First-principles data

Crystal & Space group & System & Functional & Remark & Result \\
\hline
monoclinic HfZrO₄ (HZO) & Pc & hafnium-site silicon adjacent to an interstitial hydrogen atom (Si_Hf–Hᵢ), polar orthorhombic phase, Hf and Zr in alternate (001) planes, charge +1, C1 symmetry & PBEsol at r²SCAN's lattice & the structure may be metastable in r2SCAN & bond length r(H–O) in the defect centre 0.999 Å; H···O distance from the defect H atom to the nearest acceptor it points toward 1.75 Å; mean separation of the defect's silicon atom from 5 neighbouring oxygen atoms 1.825 Å \\
anatase titanium dioxide & I4₁/amd & titanium vacancy adjacent to an interstitial hydrogen atom (V_Ti–Hᵢ), charge -3, C1 symmetry & RPBE at r²SCAN's lattice & - & bond length r(H–O) in the defect centre 0.999 Å; H···O distance from the defect H atom to the nearest acceptor it points toward 1.652 Å \\
β-gallium oxide & - & gallium-site lithium adjacent to an interstitial hydrogen atom (Li_Ga–Hᵢ), charge -1, at a 4-fold site of Ga, Cs symmetry & RPBE at r²SCAN's lattice & - & bond length r(H–O) in the defect centre 0.974 Å; H···O distance from the defect H atom to the nearest acceptor it points toward 2.157 Å; mean separation of the defect's lithium atom from 2 neighbouring oxygen atoms 1.800 Å \\
cubic yttrium oxide & Ia3̄ & yttrium-site aluminum adjacent to an interstitial hydrogen atom (Al_Y–Hᵢ), charge +1, C1 symmetry & PBEsol at r²SCAN's lattice & the structure may be metastable in r2SCAN & bond length r(H–O) in the defect centre 1.006 Å; H···O distance from the defect H atom to the nearest acceptor it points toward 1.774 Å; mean separation of the defect's aluminum atom from 4 neighbouring oxygen atoms 1.855 Å \\
B4 zinc oxide & - & zinc-site copper adjacent to an interstitial hydrogen atom (Cu_Zn–Hᵢ), charge +1, Cs symmetry & r²SCAN & - & bond length r(H–O) in the defect centre 0.973 Å; H···O distance from the defect H atom to the nearest acceptor it points toward 2.517 Å; total magnetic moment (spin contribution) 1 μB \\
rhombohedral LaAlO3 & R-3c & interstitial H, charge +1, C1 symmetry & RPBE at r²SCAN's lattice & - & bond length r(H–O) in the defect centre 0.988 Å; H···O distance from the defect H atom to the nearest acceptor it points toward 1.739 Å \\
fluorite calcium fluoride & - & fluorine-site oxygen adjacent to an interstitial hydrogen atom (O_F–Hᵢ), charge 0, C3v symmetry & PBEsol at r²SCAN's lattice & - & bond length r(H–O) in the defect centre 0.975 Å; H···F distance from the defect H atom to the nearest acceptor it points toward 2.302 Å \\
baddeleyite-type hafnium oxide & - & hafnium-site tin adjacent to an interstitial hydrogen atom (Sn_Hf–Hᵢ), charge +1, C1 symmetry & RPBE at r²SCAN's lattice & - & bond length r(H–O) in the defect centre 0.983 Å; H···O distance from the defect H atom to the nearest acceptor it points toward 1.979 Å \\